crystal; case; method; remark; result
Hf0.5Zr0.5O2 in the antipolar Pbca structure, dual-substituted on the cation sublattice with 6.25% Y and 6.25% Ta; ε_xx = ε_yy = 0% referred to the polar phase's (001) plane, this phase's own lowest-energy orientation, one SQS realization, Hf14Zr14Y2Ta2O64; r2SCAN+rVV10; -; "effective coordination number of Ta 6.8; mean bond length of Ta 2.052 Å; effective coordination number of O 3.4; mean bond length of O 2.136 Å"
polar orthorhombic (Pca21) ZrO2 with Ca on 6.25% of the cation sites and Ta on 12.5% of the cation sites; stress-free, one quasi-random Zr26Ta4Ca2O64 cell; r2SCAN+rVV10; -; "effective coordination number of Ta 6.4; mean bond length of Ta 2.040 Å; effective coordination number of Zr 6.6; mean bond length of Zr 2.142 Å; effective coordination number of Ca 6.8; mean bond length of Ca 2.301 Å"
perovskite-structured NaTaO3; (111)-oriented film under 0% biaxial strain, space group P21/c; r2SCAN+rVV10; "not checked against measurements; functionals give different space groups"; "effective coordination number of Ta 6; largest displacement of Ta from its ideal site 0.00 Å; largest displacement of O from its ideal site 0.44 Å"
(Sr, Ta)-codoped t-HfO2 (P42/nmc) with dopants on 6.25% and 12.5% of cation sites, respectively; fully relaxed, single Hf26Ta4Sr2O64 SQS; r2SCAN+rVV10; the tetragonal cell is distorted, and is tetragonal only on average; "effective coordination number of Ta 6.1; mean bond length of Ta 2.013 Å; effective coordination number of Hf 6.8; mean bond length of Hf 2.139 Å; effective coordination number of Sr 7.8; mean bond length of Sr 2.440 Å"